{"compound": "Hg2Zn4Se3Te3", "space_group": "P3m1, No. 156", "system": "+2.25% [11-20]/[0001] shear strain", "method": "PBEsol", "⟨dNN⟩ [Å]": 2.536, "smallest first-neighbour distance of zinc [Å]": 2.432, "longest Zn–X distance (X = first-shell neighbor) [Å]": 2.632}
{"compound": "CoPdPt", "space_group": "I4mm, No. 107", "system": "keeping the CoPdNi lattice", "method": "PBE", "⟨dNN⟩ [Å]": 2.524, "avg. NN distance at the Pt site (12 neighbors) [Å]": 2.630}